With r2SCAN+rVV10, we obtain for monoclinic ZrO2, space group P21/c, doped with ytterbium (6.25% of cation sites) and containing 1.56% compensating oxygen vacancies (unstressed, disorder represented by a single Zr30Yb2O63 quasirandom cell) a mean Z* of Yb of 3.85 e, a mean Z* of Zr of 5.27 e and a mean Z* of O of -2.63 e.